DFT results

ωB97M-V//ωB97X-D3(BJ) predicts that the gas-phase dissociation tfac⁻ → CH3C(O)CHCCF3 + O⁻ (parent molecule: the neutral radical of the trifluoroacetylacetonato ligand) (remark: not checked against measurements) has a ΔE_diss(0 K) of 7.48 eV.

ωB97M-V//ωB97X-D3(BJ) gives the gas-phase dissociation OSiMe3⁻ → Si(O)Me2 + CH3⁻ (parent molecule: trimethylsiloxyl radical) (remark: not checked against measurements) a ΔE_diss(0 K) of 3.95 eV.

ωB97M-V//ωB97X-D3(BJ) gives the gas-phase dissociation GaCl3(C2H4)⁺ (in loosely held pieces) → GaCl2(C2H4) + Cl⁺ (remark: not checked against measurements; DFT may falsely share the charge between the ion's pieces) a ΔE_diss(0 K) of 7.21 eV.

ωB97M-V//ωB97X-D3(BJ) gives the gas-phase dissociation SnCl2(OiPr)⁺ → SnCl2⁺ + OiPr (remark: not checked against measurements; the ion is at best metastable) a ΔE_diss(0 K) of 3.24 eV.

ωB97M-V//ωB97X-D3(BJ) gives the gas-phase dissociation Sn(OH)(OiPr)⁻ → Sn(OiPr) + OH⁻ (remark: not checked against measurements) a ΔE_diss(0 K) of 3.00 eV.

ωB97M-V//ωB97X-D3(BJ) gives the gas-phase dissociation EtPO3H2⁺ → PO(OH)2⁺ + C2H5 (parent molecule: ethylphosphonic acid) (remark: not checked against measurements) a ΔE_diss(0 K) of 1.89 eV.

ωB97M-V//ωB97X-D3(BJ) gives bond cleavage in gaseous CrOF⁻ yielding CrF⁻ and a neutral O atom (remark: not checked against measurements; unsure, as CCSD(T) disagrees) a ΔE_diss(0 K) of 5.51 eV.

ωB97M-V//ωB97X-D3(BJ) predicts that the gas-phase dissociation SiMe2(NCO)⁻ → SiMe(NCO) + CH3⁻ (remark: not checked against measurements) has a ΔE_diss(0 K) of 3.84 eV.

ωB97M-V//ωB97X-D3(BJ) gives the gas-phase dissociation SnMe2(tBu)⁻ → SnMe(tBu) + CH3⁻ (remark: not checked against measurements) a ΔE_diss(0 K) of 3.37 eV.

ωB97M-V//ωB97X-D3(BJ) predicts that the gas-phase dissociation RuMeF3⁺ (rearranged) → RuF3⁺ + CH3 (remark: not checked against measurements; a ground state's spin is unsure; spin-contaminated; lacks the spin-orbit correction) has a ΔE_diss(0 K) of 3.10 eV.

ωB97M-V//ωB97X-D3(BJ) gives the gas-phase dissociation Rh(EtCp)(C2H4)⁻ → Rh(C2H4)⁻ + EtCp (remark: not checked against measurements; spin-contaminated) a ΔE_diss(0 K) of 3.86 eV.

ωB97M-V//ωB97X-D3(BJ) predicts that the gas-phase dissociation TiCl2(NMe2)2⁺ → TiCl(NMe2)2⁺ + Cl (remark: not checked against measurements) has a ΔE_diss(0 K) of 3.13 eV.

ωB97M-V//ωB97X-D3(BJ) gives the gas-phase dissociation AuMe(N2)⁺ → Au(N2)⁺ (rearranged) + CH3 (remark: not checked against measurements) a ΔE_diss(0 K) of 1.99 eV.

ωB97M-V//ωB97X-D3(BJ) predicts that the AsH(NH₂) + H⁺ dissociation channel of isolated AsH₂(NH₂)⁺ (remark: not checked against measurements) has a ΔE_diss(0 K) of 7.65 eV.

ωB97M-V//ωB97X-D3(BJ) gives the gas-phase dissociation WF5(SMe)⁻ → WF4(SMe)⁻ + F (remark: not checked against measurements; a ground state's spin is unsure) a ΔE_diss(0 K) of 5.39 eV.

ωB97M-V//ωB97X-D3(BJ) gives the gas-phase reaction FeOCl₂⁻ → FeCl₂ + O⁻ (remark: not checked against measurements; unsure, as CCSD(T) disagrees) a ΔE_diss(0 K) of 4.61 eV.